ε-Ti2N, W_Ti, 1-in-16 replacement
functional: DFT (r2SCAN)
a-axis lattice constant: 4.932 Å
lattice parameter c: 3.020 Å
mean distance between the dopant and its 3 nearest neighbours: 2.091 Å
volume change per atom: -0.220 %

Pd2Si (P31m, No. 157), Ca_Pd (4-fold site), 1-in-18 replacement
functional: hybrid DFT (HSE06)
remark: doubtful: it includes the strain energy of another functional's geometry
ΔE_sub: 2.35 eV

Sr2Zr3O8 (C2/m, No. 12), (110) surface plane, 5.6 Å thick film
functional: DFT (LDA)
remark: doubtful: it includes the strain energy of another functional's geometry
surface energy γ: 1.26 J m-2

Gd2S3-type Sc2O3, (100) surface plane, 8.4 Å thick film
functional: mBEEF
E_vac − E_VBM: 6.85 eV

LiAlSe2 (I-42d), (110) surface, 10.3 Å film
functional: hybrid DFT (HSE06)
E_vac − E_VBM: 6.76 eV

Y2Sc2AlN5 (C2/m, No. 12), (100) surface plane, 14.1 Å thick film
functional: r2SCAN+rVV10
surface energy γ: 3.27 J m-2

La2AgCu3As4 (C222), Ge substituting for As (site 2 of 3), 1 in 12
functional: r2SCAN+SOC
DOS within ~0.4 eV of EF: 0.184 states/eV per atom

BaTiAs2O8 (P-3, No. 147), Ti_As[0], 36-atom cell, chemical potentials of the pure elements
functional: PET-OMat-S (machine-learned potential)
formation energy E_f: -3.73 eV

BaFeRhP2 (I-4m2, No. 119), Rh_Fe[0], 25-atom cell, chemical potentials of the pure elements
functional: hybrid DFT (HSE06)
remark: doubtful: it includes the strain energy of another functional's geometry
formation energy E_f: -2.32 eV

PtBi2Se (R-3m, No. 166), (11-20) surface plane, 7.9 Å thick film
functional: DFT (PBEsol)
work function: 4.36 eV

CoNi4Cu5 (C2/m, No. 12), (100) surface plane, 18.6 Å thick film
functional: DFT (r2SCAN)
magnetization M: 0.39 μ_B/atom

PbCd2Te3 (P1, No. 1)
functional: hybrid DFT (HSE06)
theoretical widest band gap in the vicinity of the Fermi level: 1.524 eV
theoretical E_gap (HOMO-LUMO): 1.524 eV

Cu2NiGeS4 (Fmm2, No. 42)
functional: DFT (r2SCAN)
remark: doubtful
magnetization M: 0.19 μ_B/atom

HfAg3 (P4/nmm, No. 129), H_i[0], supercell size: 32 atoms, chemical potential limit: Hf-rich
functional: DFT (r2SCAN)
formation energy E_f: -0.32 eV

Mg2TaPt3 (P4/mmm, No. 123), Zn_Mg, 1-in-8 replacement
functional: hybrid DFT (HSE06)
ΔE_sub: 0.35 eV

IrNi5 (P-62m), (10-10) surface, 3.8 Å film
functional: HSE03
magnetization M: 1.03 μ_B/atom